Simulation summary

Task: estimate the CHGNet 0.3.0 (machine-learned potential) result for the (11-20) surface plane of Gadox (Gd<sub>2</sub>O<sub>2</sub>S) (film thickness 3.8 Å).
Answer: surface energy 0.77 J m-2

Task: estimate the HSE06 result for the (001) surface of Sc5ZrRu6 [Immm] (20.2 Å film) (remark: doubtful: it includes the strain energy of another functional's geometry).
Answer: surface energy 2.06 J m-2

Q: What does PBEsol give for the (010) surface plane of ordered In0.25Ga0.25Al0.5N [C2/m] (6.0 Å film)?
A: The surface energy is 2.10 J m-2.

Q: What does MACE-MPA-0 (machine-learned potential) give for the Ba<sub>2</sub>Sr<sub>7</sub> (0001) surface [P-3m1, no. 164] (film thickness 12.3 Å)?
A: The surface energy is 0.32 J m-2.

Q: What does PET-MAD-S 1.6 (machine-learned potential) give for the Sr<sub>2</sub>ZnNAs (010) surface [P2<sub>1</sub>/m, no. 11] (film thickness 4.0 Å)?
A: The surface energy is 0.86 J m-2.

Q: What does HSE06 give for the Sc<sub>2</sub>HfB<sub>6</sub> (10-10) surface [P6/mmm, no. 191] (film thickness 9.4 Å) (remark: doubtful: it includes the strain energy of another functional's geometry)?
A: The surface energy is 3.31 J m-2.

Q: What does PBEsol give for the Ba<sub>2</sub>SrWO<sub>6</sub> (010) surface [C2/m, no. 12] (film thickness 6.0 Å)?
A: The surface energy is 0.77 J m-2.

Q: What does optB86b-vdW give for the Zn<sub>2</sub>OS (110) surface [I-42d, no. 122] (film thickness 8.7 Å) (remark: doubtful: it includes the strain energy of another functional's geometry)?
A: The surface energy is 0.81 J m-2.

Task: estimate the r2SCAN result for the (100) surface of Fe4Co3Pd [I4/mmm] (7.7 Å film).
Answer: surface energy 2.24 J m-2

Q: What does PET-OMat-S (machine-learned potential) give for the (110) surface of Zr2MnCu [P4/mmm] (9.0 Å film)?
A: The surface energy is 1.61 J m-2.

Q: What does r2SCAN give for the BaNi<sub>2</sub>Ga<sub>2</sub> (100) surface [I4/mmm, no. 139] (film thickness 4.2 Å)?
A: The surface energy is 0.81 J m-2.

Q: What does WC give for the (110) surface of Heusler HfNi2Al [Fm-3m] (8.5 Å film) (remark: doubtful: it includes the strain energy of another functional's geometry)?
A: The surface energy is 2.13 J m-2.

Task: estimate the SevenNet-l3i5 (machine-learned potential) result for the wurtzite cadmium(II) oxide (11-20) surface [P6<sub>3</sub>mc, no. 186] (film thickness 7.2 Å).
Answer: surface energy 0.71 J m-2
Experimentally, CdO (Fm-3m) has a mean surface energy of 0.5 J/m² (rough surface enthalpy from heat of dissolution of powder, heat of solution calorimetry).

Q: What does HSE06 give for the Sc<sub>3</sub>Mn<sub>2</sub>PdGe<sub>3</sub> (010) surface [Amm2, no. 38] (film thickness 16.9 Å) (remark: not the ground state; doubtful: it includes the strain energy of another functional's geometry)?
A: The surface energy is 1.67 J m-2.

Q: What does PET-OMAD-S (machine-learned potential) give for the AgCd<sub>2</sub>GaS<sub>4</sub> (100) surface [I-42m, no. 121] (film thickness 8.6 Å)?
A: The surface energy is 0.66 J m-2.

Q: What does PBEsol give for the AuAgSb (110) surface [F-43m, no. 216] (film thickness 13.6 Å)?
A: The surface energy is 0.61 J m-2.